First-principles data

With DFT-r2SCAN, we obtain for Al3Ge [Pmma] (no spin) a density ρ of 3.60 g/cm3, a cohesive energy of 3.62 eV atom⁻¹ and an electronic density of states at the Fermi level N(EF) of 0.326 per eV per atom.